DFT results

Crystal  Case  Method  Remark  Result
Ti3Sb/Ge(110)  -  r²SCAN  -  interface energy per unit area -0.10 J/m^2
tetragonal Cu2CdSiTe4(001) contacted by tetragonal MoSi2(001)  -  r2SCAN+rVV10 with HSE06 band edges  this method failed a lab check: a barrier's change between two metals on one substrate  electron injection barrier 0.34 eV; hole injection barrier 0.80 eV
MAX-phase Ti2AlN(0001)/cubic C(111) junction  -  r2SCAN+rVV10  -  shortest interatomic distance across the interface 2.09 Å
Pt2Si/diamond(110)  -  r2SCAN with HSE06 band edges  this method failed its lab check  electron injection barrier 4.07 eV; hole injection barrier 1.22 eV
a-HfSiO4 with a W3Cd metal gate  -  r²SCAN  a learned potential made the glass; this method failed a lab check: effective work function on HfO₂  effective work function 4.025 eV
LaIr5/3C-SiC(110)  -  r²SCAN  -  interface energy per unit area 0.81 J/m^2
Sc3Si5(11-20) contact on Si(001)  -  HSE06  an idealized interface; the same calculation in r2SCAN failed its lab check  electron Schottky barrier height 0.14 eV; hole Schottky barrier height 1.01 eV
a-Al2O3 with a Zr3Si metal gate  -  r²SCAN  a learned potential made the glass  electrode work function (WF) after interface cleavage 3.273 eV; rigid work of separation 2.777 J/m^2
R-3m Sb(0001) on I41/a BaAu2O4(110)  -  r2SCAN+rVV10  this method failed a lab check: work of separation  work of separation per unit area 1.63 J/m^2
P41212 Ti5Si4(001) on P42/mnm SnO2(110)  -  r2SCAN+rVV10  -  shortest interatomic distance across the interface 1.85 Å; interfacial dipole -2.51 eV
CaAl2/AlGaN2(0001)  -  r2SCAN with HSE06 band edges  this method failed its lab check  electron injection barrier 1.21 eV; hole injection barrier 2.97 eV
cubic GaN(110)/orthorhombic BaSi2O5(100) interface  -  r2SCAN+rVV10 with HSE06 band edges  -  valence band step from BaSi2O5 to GaN 2.35 eV; conduction band step from BaSi2O5 to GaN -1.33 eV
Y substituting for Ni at the NiSi2(110)/Si(110) interface  1.59×10¹⁴ per cm²  HSE06  another sort of site lies lower; a lone dopant may differ; an idealized interface; the same calculation in r2SCAN failed its lab check  E(solute at interface) − E(solute in bulk NiSi2) -2.04 eV; change in the conduction-band Schottky barrier with dopant segregation (doped − undoped) -0.23 eV
monoclinic Sr2Ru3O10(10-1)/tetragonal Bi2OS2(001) junction  -  r2SCAN+rVV10  -  shortest interatomic distance across the interface 1.61 Å; interfacial dipole 0.31 eV
Ta/α-Ga2O3(11-20)  -  r²SCAN  -  interface energy per unit area -4.18 J/m^2
P in place of Si at the interface of NiSi2(001) on Si(001)  1.69×10¹⁴ per cm²  r²SCAN  an idealized interface; this method failed its lab check  energy at the Si site in bulk NiSi2 relative to the main interface site 0.66 eV